Calculations on CMn2N2S2 (#12) with r2SCAN+rVV10 yield a largest atomic magnetic moment of 3.32 Bohr magnetons, a magnetic polarization J of 0.00 T and an energy change from FM to the most stable non-FM ordering of -85 meV per magnetic atom.
Calculations on BCrHLiO4 (#9) with r2SCAN+U yield a largest atomic magnetic moment of 2.43 Bohr magnetons, a magnetic polarization J of 0.00 T and an energy change from FM to the most stable non-FM ordering of -20 meV per magnetic atom.
With r2SCAN, we obtain for HMnPd4 (#38) a largest atomic magnetic moment of 4.31 Bohr magnetons, a magnetic polarization J of 0.74 T, an abs(P(EF)) of 28 % and an energy change from FM to the most stable non-FM ordering of 12 meV per magnetic atom.
With r2SCAN, we obtain for FeNi2Si3 (#62) a largest atomic magnetic moment of 1.20 Bohr magnetons, a magnetic polarization J of 0.00 T, an abs(P(EF)) of 0.00 % and an energy change from FM to the most stable non-FM ordering of -33 meV per magnetic atom.
Calculations on Co2Ge5Mn3 (#11) with r2SCAN yield a largest atomic magnetic moment of 4.03 Bohr magnetons, a magnetic polarization J of 0.86 T, an abs(P(EF)) of 67 % and an energy change from FM to the most stable non-FM ordering of 9 meV per magnetic atom.
With r2SCAN, we obtain for Cs2Cm2O5 (C2/m) (remark: the magnetic order is undecided) a largest atomic magnetic moment of 6.28 Bohr magnetons, a magnetic polarization J of 0.00 T, an abs(P(EF)) of 0.00 % and an energy change from FM to the most stable non-FM ordering of -14 meV per magnetic atom.
Calculations on MnNb7Se14 (P-6) with r2SCAN+rVV10 yield a largest atomic magnetic moment of 4.34 Bohr magnetons, a magnetic polarization J of 0.00 T, an abs(P(EF)) of 0.00 % and an energy change from FM to the most stable non-FM ordering of -40 meV per magnetic atom.
Calculations on Mn2Ti3 (#139) with r2SCAN+rVV10 yield a largest atomic magnetic moment of 1.23 Bohr magnetons, a magnetic polarization J of 0.06 T and an abs(P(EF)) of 81 %.
With r2SCAN+rVV10, we obtain for YSnVS5 (C2/m) a largest atomic magnetic moment of 1.66 Bohr magnetons, a magnetic polarization J of 0.00 T and an energy change from FM to the most stable non-FM ordering of -6 meV per magnetic atom.
Calculations on Ni2Pt3 (C2/m) with r2SCAN yield a largest atomic magnetic moment of 0.97 Bohr magnetons, a magnetic polarization J of 0.51 T, an abs(P(EF)) of 64 % and an energy change from FM to the most stable non-FM ordering of 54 meV per magnetic atom.
Calculations on B2Fe2IrY (#166) with r2SCAN yield a largest atomic magnetic moment of 2.18 Bohr magnetons, a magnetic polarization J of 0.00 T, an abs(P(EF)) of 0.00 % and an energy change from FM to the most stable non-FM ordering of -35.2 meV per magnetic atom.
Calculations on Cr2Zn (#67) with r2SCAN yield a largest atomic magnetic moment of 2.79 Bohr magnetons, a magnetic polarization J of 0.00 T and an abs(P(EF)) of 0.00 %.
Calculations on InTiF4 (P21/c) with r2SCAN+U (remark: the magnetic order is undecided) yield a largest atomic magnetic moment of 0.68 Bohr magnetons, a magnetic polarization J of 0.12 T and an energy change from FM to the most stable non-FM ordering of -1 meV per magnetic atom.
With HSE06, we obtain for Ba2Co3O8 (#121) a largest atomic magnetic moment of 2.88 Bohr magnetons, a magnetic polarization J of 0.25 T and an energy change from FM to the most stable non-FM ordering of -187 meV per magnetic atom.
With r2SCAN+rVV10, we obtain for CuO6Sc2Te (#61) a largest atomic magnetic moment of 0.63 Bohr magnetons, a magnetic polarization J of 0.00 T and an energy change from FM to the most stable non-FM ordering of -7 meV per magnetic atom.
With r2SCAN, we obtain for Al4CrCu8GeO14 (#8) a largest atomic magnetic moment of 2.33 Bohr magnetons, a magnetic polarization J of 0.00 T and an energy change from FM to the most stable non-FM ordering of -48 meV per magnetic atom.